According to ωB97M-V/SMD//B3LYP-D4, the third intermediate in the aqueous cleavage of the Si-N bond of Si(NH2)(OH)2-NHSiH3 (a cluster model of silicon nitride) by OH⁻ (3 further explicit waters, etchant at 1 mol/L, associative path; at this point: adduct) has a WBI(Si–N_leaving) of 0.72, a central Si atomic charge (IAO) of 1.78 e and an IAO charge on the leaving N of -1.19 e. According to ωB97M-V/SMD//B3LYP-D4, the second Si–N cleavage intermediate of SiF3-N(SiH3)2 (SiN_x cluster model) in water with H2F3⁻ as the attacking species (3 further explicit waters, etchant at 1 mol/L, associative path; at this point: adduct) has a WBI(Si–N_leaving) of 0.59, a central Si atomic charge (IAO) of 1.94 e and an IAO charge on the leaving N of -1.33 e. At the ωB97M-V/SMD//B3LYP-D4 level, the first intermediate in the aqueous cleavage of the Si-N bond of SiH2(NH2)-NHSiH3 (a cluster model of hydrogen-rich nitride or polysilazane) by water (3 further explicit waters, in pure water, associative path; at this point: adduct) shows a WBI(Si–N_leaving) of 0.74, a central Si atomic charge (IAO) of 1.26 e, an IAO charge on the leaving N of -1.17 e and a bond order (Wiberg) of the new Si–O linkage of 0.56. At the ωB97M-V/SMD//B3LYP-D4 level, the fifth intermediate in the aqueous cleavage of the Si-N bond of Si(NH2)2F-NHSiH3 (a cluster model of silicon nitride) by NH2OH (by its O) (3 further explicit waters, etchant at 1 mol/L, associative path; at this point: adduct) shows a WBI(Si–N_leaving) of 0.65, a central Si atomic charge (IAO) of 1.79 e and an IAO charge on the leaving N of -1.19 e. According to ωB97M-V/SMD//B3LYP-D4, the fifth intermediate in the aqueous cleavage of the Si-N bond of Si(NH2)3-NHSiH3 (a cluster model of silicon nitride) by acetic acid (3 further explicit waters, etchant at 1 mol/L, associative path; at this point: adduct) has a WBI(Si–N_leaving) of 0.40, a central Si atomic charge (IAO) of 1.70 e and an IAO charge on the leaving N of -0.92 e. At the ωB97M-V/SMD//B3LYP-D4 level, the first intermediate in the aqueous cleavage of the Si-N bond of Si(NH2)2-NH in the ring Si(NH2)2NH(SiH2NH) (a cluster model of silicon nitride) by HF with H3O⁺ (3 further explicit waters, etchant at 1 mol/L, its parts already together, associative path; at this point: adduct) shows a WBI(Si–N_leaving) of 0.64, a central Si atomic charge (IAO) of 1.76 e, an IAO charge on the leaving N of -1.15 e and a bond order (Wiberg) of the new Si–F linkage of 0.56. At the ωB97M-V/SMD//B3LYP-D4 level, the third transition state for Si–N bond cleavage by aqueous H2F3⁻ in the silicon nitride cluster model Si(NH2)3-NHSiH3 (3 further explicit waters, etchant at 1 mol/L, associative path; at this point: Si-N breaks) shows a WBI(Si–N_leaving) of 0.10, a central Si atomic charge (IAO) of 1.86 e and an IAO charge on the leaving N of -1.02 e. At the ωB97M-V/SMD//B3LYP-D4 level, the first transition state in the aqueous cleavage of the Si-N bond of Si(NHSiH3)(OSiH3)(OH)-NHSiH3 (a cluster model of silicon oxynitride) by acid hydrolysis with H3O⁺ (3 further explicit waters, etchant at 1 mol/L, associative path; at this point: Si-O forms) shows a WBI(Si–N_leaving) of 0.49, a central Si atomic charge (IAO) of 1.84 e, an IAO charge on the leaving N of -0.94 e and a WBI of the forming Si–O bond of 0.17. According to ωB97M-V/SMD//B3LYP-D4, the third transition state in the aqueous cleavage of the Si-N bond of Si(NH2)3-NHSiH3 (a cluster model of silicon nitride) by HF with acetic acid (3 further explicit waters, etchant at 1 mol/L, its parts already together, associative path; at this point: Si-N breaks) has a WBI(Si–N_leaving) of 0.04, a central Si atomic charge (IAO) of 1.88 e and an IAO charge on the leaving N of -1.03 e. At the ωB97M-V/SMD//B3LYP-D4 level, the third transition state in the aqueous cleavage of the Si-N bond of Si(NHSiH3)2F-NHSiH3 (a cluster model of silicon nitride) by F⁻ with NH4⁺ (3 further explicit waters, etchant at 1 mol/L, its parts already together, associative path; at this point: Si-N breaks) shows a WBI(Si–N_leaving) of 0.16, a central Si atomic charge (IAO) of 1.90 e and an IAO charge on the leaving N of -1.00 e. At the ωB97M-V/SMD//B3LYP-D4 level, the first transition state in the aqueous cleavage of the Si-N bond of SiF3-NHSiH3 (a cluster model of silicon nitride) by H2SO4 (3 further explicit waters, etchant at 1 mol/L, its parts already together, associative path; at this point: Si-O forms) shows a WBI(Si–N_leaving) of 0.79, a central Si atomic charge (IAO) of 2.01 e, an IAO charge on the leaving N of -1.19 e and a WBI of the forming Si–O bond of 0.22. According to ωB97M-V/SMD//B3LYP-D4, the fourth transition state in the aqueous cleavage of the Si-N bond of Si(OH)3-N(SiH3)2 (a cluster model of silicon nitride) by two HF (3 further explicit waters, etchant at 1 mol/L, its parts already together, associative path; at this point: Si-N breaks and 2 H transfers) has a WBI(Si–N_leaving) of 0.20, a central Si atomic charge (IAO) of 1.95 e and an IAO charge on the leaving N of -1.14 e. According to ωB97M-V/SMD//B3LYP-D4, the fourth transition state in the aqueous cleavage of the Si-N bond of Si(NHSiH3)2F-NHSiH3 (a cluster model of silicon nitride) by NH3 (3 further explicit waters, etchant at 1 mol/L, associative path; at this point: Si-N breaks) has a WBI(Si–N_leaving) of 0.13, a central Si atomic charge (IAO) of 1.77 e and an IAO charge on the leaving N of -0.98 e. According to ωB97M-V/SMD//B3LYP-D4, the sixth intermediate in the aqueous cleavage of the Si-N bond of Si(NH2)3-NH2 (a cluster model of silicon nitride) by HF with H3O⁺ (3 further explicit waters, etchant at 1 mol/L, its parts already together, associative path; at this point: adduct) has a WBI(Si–N_leaving) of 0.46, a central Si atomic charge (IAO) of 1.79 e and an IAO charge on the leaving N of -0.75 e. At the ωB97M-V/SMD//B3LYP-D4 level, the third intermediate in the aqueous cleavage of the Si-N bond of Si(NH2)2(OH)-NHSiH3 (a cluster model of silicon nitride) by water (helped by H2PO4⁻) (3 further explicit waters, etchant at 1 mol/L, associative path; at this point: adduct) shows a WBI(Si–N_leaving) of 0.67, a central Si atomic charge (IAO) of 1.75 e and an IAO charge on the leaving N of -1.19 e. According to ωB97M-V/SMD//B3LYP-D4, the first transition state in the aqueous cleavage of the Si-N bond of Si(OH)2-NH in the ring Si(OH)2NH(SiH2NH)3 (a cluster model of silicon nitride) by HF2⁻ (3 further explicit waters, etchant at 1 mol/L, associative path; at this point: Si-F forms) has a WBI(Si–N_leaving) of 0.77, a central Si atomic charge (IAO) of 1.82 e, an IAO charge on the leaving N of -1.19 e and a WBI of the forming Si–F bond of 0.14. According to ωB97M-V/SMD//B3LYP-D4, the fourth transition state in the aqueous cleavage of the Si-N bond of SiF3-NHSiH3 (a cluster model of silicon nitride) by water (helped by H2PO4⁻) (3 further explicit waters, etchant at 1 mol/L, associative path; at this point: H transfer) has a WBI(Si–N_leaving) of 0.44, a central Si atomic charge (IAO) of 1.92 e and an IAO charge on the leaving N of -0.94 e. At the ωB97M-V/SMD//B3LYP-D4 level, the third transition state in the aqueous cleavage of the Si-N bond of SiF3-N(SiH3)2 (a cluster model of silicon nitride) by HF with H3PO4 (3 further explicit waters, etchant at 1 mol/L, its parts already together, associative path; at this point: Si-O forms) shows a WBI(Si–N_leaving) of 0.48, a central Si atomic charge (IAO) of 2.03 e, an IAO charge on the leaving N of -1.11 e and a WBI of the forming Si–O bond of 0.05. At the ωB97M-V/SMD//B3LYP-D4 level, the second transition state in the aqueous cleavage of the Si-N bond of Si(NH2)2F-NH2 (a cluster model of silicon nitride) by acid hydrolysis with H3O⁺ (3 further explicit waters, etchant at 1 mol/L, associative path; at this point: H transfer) shows a WBI(Si–N_leaving) of 0.43, a central Si atomic charge (IAO) of 1.82 e and an IAO charge on the leaving N of -0.77 e. At the ωB97M-V/SMD//B3LYP-D4 level, the first intermediate in the aqueous cleavage of the Si-N bond of SiF2-NH in the ring SiF2NH(SiH2NH)2 (a cluster model of silicon nitride) by acid hydrolysis with H3O⁺ (3 further explicit waters, etchant at 1 mol/L, associative path; at this point: adduct) shows a WBI(Si–N_leaving) of 0.72, a central Si atomic charge (IAO) of 1.90 e, an IAO charge on the leaving N of -1.18 e and a bond order (Wiberg) of the new Si–O linkage of 0.58. According to ωB97M-V/SMD//B3LYP-D4, the fourth transition state in the aqueous cleavage of the Si-N bond of Si(NHSiH3)2F-NHSiH3 (a cluster model of silicon nitride) by water (helped by H3PO4) (3 further explicit waters, etchant at 1 mol/L, associative path; at this point: Si-O forms) has a WBI(Si–N_leaving) of 0.54, a central Si atomic charge (IAO) of 1.82 e, an IAO charge on the leaving N of -0.93 e and a WBI of the forming Si–O bond of 0.04. According to ωB97M-V/SMD//B3LYP-D4, the fifth transition state in the aqueous cleavage of the Si-N bond of Si(NH2)(OH)2-NH2 (a cluster model of silicon nitride) by OH⁻ (3 further explicit waters, etchant at 1 mol/L, associative path; at this point: H transfer) has a WBI(Si–N_leaving) of 0.37, a central Si atomic charge (IAO) of 1.79 e and an IAO charge on the leaving N of -0.77 e. At the ωB97M-V/SMD//B3LYP-D4 level, the second intermediate in the aqueous cleavage of the Si-N bond of Si(NH2)2F-NHSiH3 (a cluster model of silicon nitride) by acid hydrolysis with H3O⁺ (3 further explicit waters, etchant at 1 mol/L, associative path; at this point: adduct) shows a WBI(Si–N_leaving) of 0.77, a central Si atomic charge (IAO) of 1.82 e, an IAO charge on the leaving N of -1.19 e and a bond order (Wiberg) of the new Si–O linkage of 0.67. According to ωB97M-V/SMD//B3LYP-D4, the sixth transition state in the aqueous cleavage of the Si-N bond of Si(OSiH3)(NH2)2-NHSiH3 (a cluster model of silicon oxynitride) by acid hydrolysis with H3O⁺ (3 further explicit waters, etchant at 1 mol/L, associative path; at this point: Si-N breaks) has a WBI(Si–N_leaving) of 0.16, a central Si atomic charge (IAO) of 1.80 e and an IAO charge on the leaving N of -0.99 e. At the ωB97M-V/SMD//B3LYP-D4 level, TS2 for Si–N bond cleavage in Si(NH2)2F–NHSiH3 (silicon nitride cluster model) by HF2⁻ in water (4 further explicit waters, etchant at 1 mol/L, associative path; at this point: H transfer) shows a WBI(Si–N_leaving) of 0.76, a central Si atomic charge (IAO) of 1.84 e and an IAO charge on the leaving N of -1.19 e. According to ωB97M-V/SMD//B3LYP-D4, the third intermediate in the aqueous cleavage of the Si-N bond of SiH(NH2)2-NHSiH3 (a cluster model of hydrogen-rich nitride or polysilazane) by water (3 further explicit waters, in pure water, associative path; at this point: adduct) has a WBI(Si–N_leaving) of 0.36, a central Si atomic charge (IAO) of 1.50 e, an IAO charge on the leaving N of -0.94 e and a bond order (Wiberg) of the new Si–O linkage of 0.90. At the ωB97M-V/SMD//B3LYP-D4 level, the 3rd TS for Si-N cleavage with HF2⁻(aq) as the etching species and the Si(NH2)3-NHBH2 cluster standing in for SiBN (3 further explicit waters, etchant at 1 mol/L, associative path; at this point: Si-N breaks and H transfer) shows a WBI(Si–N_leaving) of 0.42, a central Si atomic charge (IAO) of 1.76 e and an IAO charge on the leaving N of -0.91 e. At the ωB97M-V/SMD//B3LYP-D4 level, the third intermediate in the aqueous cleavage of the Si-N bond of Si(CH3)(NH2)2-NHSiH3 (a cluster model of SiCN) by water (3 further explicit waters, in pure water, associative path; at this point: adduct) shows a WBI(Si–N_leaving) of 0.34, a central Si atomic charge (IAO) of 1.66 e, an IAO charge on the leaving N of -0.94 e and a bond order (Wiberg) of the new Si–O linkage of 0.90. At the ωB97M-V/SMD//B3LYP-D4 level, the first intermediate in the aqueous cleavage of the Si-N bond of Si(NH2)2F-NH2 (a cluster model of silicon nitride) by HF with H3O⁺ (3 further explicit waters, etchant at 1 mol/L, its parts already together, associative path; at this point: adduct) shows a WBI(Si–N_leaving) of 0.82, a central Si atomic charge (IAO) of 1.91 e and an IAO charge on the leaving N of -1.03 e. At the ωB97M-V/SMD//B3LYP-D4 level, the fourth transition state in the aqueous cleavage of the Si-N bond of Si(NH2)3-NHSi(OH)3 (a cluster model of silicon nitride) by water (helped by H3PO4) (3 further explicit waters, etchant at 1 mol/L, associative path; at this point: Si-O forms) shows a WBI(Si–N_leaving) of 0.79, a central Si atomic charge (IAO) of 1.77 e, an IAO charge on the leaving N of -1.22 e and a WBI of the forming Si–O bond of 0.05. At the ωB97M-V/SMD//B3LYP-D4 level, the second transition state in the aqueous cleavage of the Si-N bond of Si(NHSiH3)2(NH2)-NH2 (a cluster model of silicon nitride) by water (helped by H2PO4⁻) (3 further explicit waters, etchant at 1 mol/L, associative path; at this point: H transfer) shows a WBI(Si–N_leaving) of 0.37, a central Si atomic charge (IAO) of 1.72 e and an IAO charge on the leaving N of -0.76 e. According to ωB97M-V/SMD//B3LYP-D4, the second intermediate in the aqueous cleavage of the Si-N bond of Si(NH2)2(OH)-N(SiH3)2 (a cluster model of silicon nitride) by acid hydrolysis with H3O⁺ (3 further explicit waters, etchant at 1 mol/L, associative path; at this point: adduct) has a WBI(Si–N_leaving) of 0.67, a central Si atomic charge (IAO) of 1.79 e and an IAO charge on the leaving N of -1.35 e.